Simulation summary

[MACE-MPA-0 (machine-learned potential)] MoO3, 2D slab, +0.5% in-plane uniaxial strain perpendicular to the shortest lattice vector: energy relative to the unstrained cell = 0.076 meV/atom, uniaxial stress, positive in tension = 0.259 N/m
[PET-OMat-S (machine-learned potential)] Ce2O6PbSn in #146, biaxially strained by +3% in the (0001) plane (remark: doubtful): energy relative to the unstrained cell = 14.87 meV/atom, mean in-plane stress, positive in tension = 4.429 GPa
[PET-OMat-S+D3(BJ) (machine-learned potential)] BrCu-IV in #129, +2.25% equibiaxial strain in (001), other strain components zero: energy relative to the unstrained cell = 4.962 meV/atom, mean in-plane stress, positive in tension = 1.603 GPa
[optB88-vdW] tetragonal PtS, biaxially strained by +1% in the (001) plane: energy relative to the unstrained cell = 1.899 meV/atom, mean in-plane stress, positive in tension = 1.600 GPa
[PET-OMAD-S (machine-learned potential)] GaAlN2 in P3m1, +1.5% biaxial strain in the (0001) plane: energy relative to the unstrained cell = 6.387 meV/atom, mean in-plane stress, positive in tension = 6.143 GPa
[PBEsol] In2N3Sc in #36, uniaxial [001] strain of +0.5%: energy relative to the unstrained cell = 0.132 meV/atom, uniaxial stress, positive in tension = 0.541 GPa
[SevenNet-l3i5 (machine-learned potential)] NbTi3O8 in P2/m, +0.5% biaxial strain in the (010) plane: energy relative to the unstrained cell = 0.555 meV/atom, mean in-plane stress, positive in tension = 1.588 GPa
[MACE-MPA-0 (machine-learned potential)] ordered Mg0.75Cd0.125Zn0.125O in #12, uniaxial [100] strain of +1.5%: energy relative to the unstrained cell = 1.785 meV/atom, uniaxial stress, positive in tension = 3.736 GPa
[PBEsol] ordered Cd0.5Zn0.5S0.5Se0.5 in #160, +1% equibiaxial strain in (0001), other strain components zero: energy relative to the unstrained cell = 1.887 meV/atom, mean in-plane stress, positive in tension = 1.263 GPa
[PBE] ordered Rb0.5K0.5Cl in #123, uniaxial [001] strain of -2.4%: energy relative to the unstrained cell = 2.586 meV/atom, uniaxial stress, positive in tension = -1.060 GPa
[SCAN] wurtzite InN, +2.4% equibiaxial strain in (0001), other strain components zero: energy relative to the unstrained cell = 15.80 meV/atom, mean in-plane stress, positive in tension = 7.555 GPa
[PBEsol] GeGaSbTe4, sheet, +3.6% biaxial strain in its plane: energy relative to the unstrained cell = 15.49 meV/atom, mean in-plane stress, positive in tension = 3.562 N/m